ScAu, (110)-oriented slab, about 14 Å thick | GGA-PBEsol | density of states within about 0.2 eV of the Fermi energy: 0.901 states/eV per atom
BaZnGa (Pnma, No. 62), (010) slab, 7.3 Å film | r²SCAN | density of states within about 0.2 eV of the Fermi energy: 0.746 states/eV per atom